zinc-blende BN, Ca(B) by r²SCAN (remark: the spin is unsure) → number of unpaired electrons per defect of charge 0 1, number of unpaired electrons per defect of charge -1 0.0
zircon-type ZrSiO4, Cr(Zr) by r²SCAN → number of unpaired electrons per defect of charge +2 0.0, number of unpaired electrons per defect of charge +1 1, number of unpaired electrons per defect of charge 0 2, number of unpaired electrons per defect of charge -1 3, number of unpaired electrons per defect of charge -2 4, Cr site-projected magnetic moment inside the PAW augmentation sphere, defect charge +1 1.45 μ_B